First-principles data

With GGA-PBEsol, we obtain for the NbTi2N3(10-10) surface (space group P-3m1, trigonal) (7.8-Å-thick slab) a mean NN distance of 2.008 Å, a slab thickness d between the centres of the outermost atoms of 6.729 Å and a minimum distance between any two atoms of 1.915 Å.
Calculations on the Sn3SeTe2(010) surface (space group C2/m, monoclinic) (13.1-Å-thick slab) with r²SCAN yield a mean NN distance of 2.889 Å, a slab thickness d between the centres of the outermost atoms of 11.42 Å and a minimum distance between any two atoms of 2.794 Å.
With GGA-PBEsol, we obtain for a (001) slab of Ni2Pt (approximately 12 Å thick, {110} in cubic notation, with palladium replacing the outermost nickel) a mean NN distance of 2.563 Å, a thickness excluding van der Waals radii of 10.72 Å and a distance from a substituted site to the nearest host atom in the film of 2.680 Å.
With GGA-PBEsol, we obtain for the CuCo(11-20) surface (space group P-6m2, hexagonal) (7.4-Å-thick slab) a mean NN distance of 2.357 Å, a slab thickness d between the centres of the outermost atoms of 6.125 Å and a minimum distance between any two atoms of 2.289 Å.
Calculations on the (100) surface of In4GaP5 (space group Imm2) (6.1 Å film) with GGA-PBEsol yield a mean NN distance of 2.457 Å, a slab thickness d between the centres of the outermost atoms of 4.640 Å and a minimum distance between any two atoms of 2.319 Å.
Calculations on the (11-20) surface of Zn3SeTe2 (space group P3m1) (6.3 Å film) with GGA-PBEsol yield a mean NN distance of 2.494 Å, a slab thickness d between the centres of the outermost atoms of 4.694 Å and a minimum distance between any two atoms of 2.382 Å.
Calculations on the Sr2Li2CTe(100) surface (space group Pmn2_1, orthorhombic) (6.2-Å-thick slab) with GGA-PBEsol yield a mean NN distance of 2.429 Å, a slab thickness d between the centres of the outermost atoms of 6.337 Å and a minimum distance between any two atoms of 1.295 Å.
Calculations on the TaWO4(100) surface (space group P-42_1m, tetragonal) (5.0-Å-thick slab) with GGA-PBE yield a mean NN distance of 1.914 Å, a slab thickness d between the centres of the outermost atoms of 4.378 Å and a minimum distance between any two atoms of 1.851 Å.
With GGA-PBE, we obtain for the (10-10) surface of h-MgO (space group P63/mmc) (12.2 Å film) a mean NN distance of 2.008 Å, a slab thickness d between the centres of the outermost atoms of 10.11 Å and a minimum distance between any two atoms of 1.977 Å.
Calculations on the (10-10) surface of CrTaC2 (space group R-3m) (5.3 Å film) with GGA-PBEsol yield a mean NN distance of 1.925 Å, a slab thickness d between the centres of the outermost atoms of 4.312 Å and a minimum distance between any two atoms of 1.821 Å.
Calculations on a 2D form of ordered HfSe1.5Te0.5 (space group Cm, monoclinic) (2 ML) with PBE+D3(BJ) yield a mean NN distance of 2.700 Å, a thickness excluding van der Waals radii of 9.753 Å and a mean interlayer distance of 6.301 Å.
Calculations on the AlInPAs(11-20) surface (space group R3m, rhombohedral) (6.1-Å-thick slab) with GGA-PBEsol yield a mean NN distance of 2.414 Å, a slab thickness d between the centres of the outermost atoms of 4.598 Å and a minimum distance between any two atoms of 2.324 Å.
With GGA-PBEsol, we obtain for the ordered In0.75Al0.25N(11-20) surface (space group P3m1, trigonal) (3.4-Å-thick slab) a mean NN distance of 1.952 Å, a slab thickness d between the centres of the outermost atoms of 1.994 Å and a minimum distance between any two atoms of 1.789 Å.
Calculations on the (010) surface of Hf3TiO8 (space group Immm) (10.0 Å film) with LDA yield a mean NN distance of 1.944 Å, a slab thickness d between the centres of the outermost atoms of 9.324 Å and a minimum distance between any two atoms of 1.832 Å.
With GGA-PBEsol, we obtain for the ordered Ga0.4Al0.6Sb(100) surface (space group C2, monoclinic) (19.4-Å-thick slab) a mean NN distance of 2.660 Å, a slab thickness d between the centres of the outermost atoms of 18.24 Å and a minimum distance between any two atoms of 2.616 Å.
With GGA-PBE, we obtain for the TaZrCN(11-20) surface (space group R3m, rhombohedral) (4.8-Å-thick slab) a mean NN distance of 2.162 Å, a slab thickness d between the centres of the outermost atoms of 3.272 Å and a minimum distance between any two atoms of 2.104 Å.
Calculations on the InAl5Sb6(10-10) surface (space group P31m, trigonal) (19.6-Å-thick slab) with LDA yield a mean NN distance of 2.652 Å, a slab thickness d between the centres of the outermost atoms of 18.21 Å and a minimum distance between any two atoms of 2.605 Å.
With GGA-PBEsol, we obtain for the SnNiCu2(100) surface (space group Pmmn, orthorhombic) (6.4-Å-thick slab) a mean NN distance of 2.558 Å, a slab thickness d between the centres of the outermost atoms of 4.696 Å and a minimum distance between any two atoms of 2.488 Å.
With GGA-PBEsol, we obtain for the (110) surface of Nb3MoCo2 (space group Fmm2) (8.5 Å film) a mean NN distance of 2.474 Å, a slab thickness d between the centres of the outermost atoms of 7.235 Å and a minimum distance between any two atoms of 2.383 Å.
With GGA-PBEsol, we obtain for the VFeSi2(001) surface (space group P2_1, monoclinic) (9.1-Å-thick slab) (remark: doubtful) a mean NN distance of 2.300 Å, a slab thickness d between the centres of the outermost atoms of 8.098 Å and a minimum distance between any two atoms of 2.255 Å.
Calculations on the (11-20) surface of L11 CoPt (space group R-3m) (4.1 Å film) with GGA-PBE yield a mean NN distance of 2.504 Å, a slab thickness d between the centres of the outermost atoms of 2.651 Å and a minimum distance between any two atoms of 2.284 Å.
With rev-vdW-DF2, we obtain for a 2D form of orthorhombic SnSe (space group Pnma, orthorhombic) (1L nanosheet) a mean NN distance of 2.722 Å, a thickness excluding van der Waals radii of 2.804 Å, a lattice constant a of 4.269 Å and a b-axis lattice constant of 4.345 Å.
Calculations on the NiCuFe2(110) surface (space group P4/mmm, tetragonal) (7.1-Å-thick slab) with GGA-PBE yield a mean NN distance of 2.465 Å, a slab thickness d between the centres of the outermost atoms of 5.354 Å and a minimum distance between any two atoms of 2.445 Å.
With GGA-PBEsol, we obtain for a (010) film of LaPt2GeSi (about 11 Å thick ({100} on the underlying tetragonal axes), with Sc for the outermost La) a mean NN distance of 2.537 Å, a thickness excluding van der Waals radii of 9.235 Å and a distance from a substituted site to the nearest host atom in the film of 2.779 Å.
Calculations on the Fe3Mn2(010) surface (space group Fmmm, orthorhombic) (7.8-Å-thick slab) with GGA-PBEsol yield a mean NN distance of 2.350 Å, a slab thickness d between the centres of the outermost atoms of 5.899 Å and a minimum distance between any two atoms of 2.296 Å.
With GGA-PBEsol, we obtain for the (100) surface of SrPtGe3 (space group I4mm) (9.0 Å film) a mean NN distance of 2.630 Å, a slab thickness d between the centres of the outermost atoms of 7.035 Å and a minimum distance between any two atoms of 2.425 Å.
Calculations on the (001) surface of Mg2MnB6 (space group C2/m) (12.4 Å film) with GGA-PBE yield a mean NN distance of 1.911 Å, a slab thickness d between the centres of the outermost atoms of 10.47 Å and a minimum distance between any two atoms of 1.621 Å.
Calculations on the δ′-NbN(10-10) surface (5.2-Å-thick slab) with GGA-PBE yield a mean NN distance of 2.132 Å, a slab thickness d between the centres of the outermost atoms of 3.779 Å and a minimum distance between any two atoms of 2.116 Å.
With r²SCAN, we obtain for the ordered InAs0.5Sb0.5(11-20) surface (space group P3m1, trigonal) (4.4-Å-thick slab) a mean NN distance of 2.643 Å, a slab thickness d between the centres of the outermost atoms of 3.091 Å and a minimum distance between any two atoms of 2.591 Å.
With GGA-PBE, we obtain for the rock-salt AgBr(001) surface (11.7-Å-thick slab) a mean NN distance of 2.861 Å, a slab thickness d between the centres of the outermost atoms of 8.940 Å and a minimum distance between any two atoms of 2.828 Å.
With GGA-PBEsol, we obtain for the t-Te(0001) surface (15.9-Å-thick slab) a mean NN distance of 2.848 Å, a slab thickness d between the centres of the outermost atoms of 13.11 Å and a minimum distance between any two atoms of 2.771 Å.
Calculations on the Pt2CoRh(010) surface (space group C2/m, monoclinic) (4.0-Å-thick slab) with GGA-PBEsol yield a mean NN distance of 2.517 Å, a slab thickness d between the centres of the outermost atoms of 2.598 Å and a minimum distance between any two atoms of 2.269 Å.